DFT results

Ti2CAs (space group P63/mmc)
functional: r2SCAN
plasma frequency: 4.17 eV
rms band velocity at the Fermi level: 3.70 ×10⁵ m/s
bulk resistivity × electron mean free path: 11.2 ×10⁻¹⁶ Ω m²
minimum plasma frequency: 3.72 eV
largest principal value of ω_p: 4.95 eV
electrical resistivity times electron mean free path (ρ·λ) for transport along the best axis: 7.43 ×10⁻¹⁶ Ω m²